DFT results

* Ca3 Li3 Mg17 Nd3 Zn3 (R3m, rhombohedral): DFT-r2SCAN ΔE_f -0.12 eV/atom
* (0001)-oriented Ru3 W1 surface (P6₃/mmc, hexagonal): DFT-r2SCAN surface formation energy 2.58 J/m^2
* Ta2Te2O11 (Pnma): DFT-r2SCAN net spin moment 0.00 Bohr magnetons per atom
* B5 Ge1 Si1 (C2, monoclinic): DD-RSH-CAM with spin-orbit coupling computed DD-RSH-CAM minimum direct gap minus fundamental gap 0.67 eV